First-principles data

r2SCAN+rVV10 predicts that a rearranged form of bare monoclinic HfO2(001), after adsorbing 17.1 HF per nm² (1.05 nm² cell) (remark: a rebuilt layer, which a real surface needn't reach; from a provisional projection) has an ICOHP(H-O), mean for added H bonded to 1 O of -9.21 eV and an avg. H-O bond order from ICOBI, added H on 1 O of 0.74.